Within PBEsol at r2SCAN's lattice, Ge on Si's site next to interstitial O in diamond cubic Si [Fd-3m] (charge 0, C1 but nearly Cs symmetry, local vibrational mode: the highest of 2, an asymmetric Si-O-Si stretch) is found to have a harmonic frequency calculated in the 64-atom host supercell with one k-point of 1070 1/cm.

Within DFT (PBEsol), the band of the O-H stretch of OH bonded to Si (2 modes per cell) at the reacting site before the step O-H* + SiMe3(NMe2) → O-SiMe2(NMe2)* + CH4 on amorphous SiO2 with a surface OH density of 4.1 nm⁻² (1.5 nm² cell) (remark: such values missed their lab check in r2SCAN+rVV10; one small patch, and a learned potential made the glass) is found to have an intensity-weighted average harmonic wavenumber of 3743 1/cm.